a single Pd adatom on bare Si(100), with buckled dimers (p(2×2)) by r²SCAN+rVV10 => minimum adatom–Si distance in the ground-state adsorption geometry 2.36 Å, z<sub>ad</sub> − z<sub>top</sub>(clean) at the lowest-energy site -1.34 Å, Bader charge in the most favourable adsorption site -0.45 e, abs(μ<sub>spin</sub>) on the adatom (Hirshfeld, lowest site) 0.00 μB